DFT results

1. KAg3ZrSe2S2 (space group No. 35), (001) plane strained biaxially by +3%: HSE computed minimum direct band gap 2.912 eV, orientationally averaged effective hole mass (harmonic average) 0.871 m_e, strain energy 8.716 meV per atom, average in-plane stress (σ_xx + σ_yy)/2 (tensile > 0) 1.534 GPa
2. Pb2STe (space group No. 12): r²SCAN bulk modulus K 47 GPa
3. Sn3Si2 (space group No. 160), [11-20] axis strained uniaxially by -0.8%: GGA-PBEsol cell volume per atom 28 A^3/atom
4. KTlC2O6 (space group R-3): WC computed band gap E_g 1.9 eV
5. BaHgZn2 (space group R3m): GGA-PBEsol C13 25.39 GPa, C33 63.55 GPa, C44 9.43 GPa, Poisson's ratio (Voigt–Reuss–Hill average) 0.336, polycrystalline longitudinal sound velocity 2.891 km/s, speed of sound (shear waves, polycrystal) 1.436 km/s
6. Ti2PSb (space group P63/mmc), +2% uniaxial strain along [11-20]: HSE12s cell volume per atom 18 A^3/atom
7. MnPd5Si (space group No. 123), (001) plane strained biaxially by +3.6%: MS1 magnetic moment 0.6 μ_B/atom
8. MgRu2CoC (space group No. 123): r²SCAN bulk modulus K 231 GPa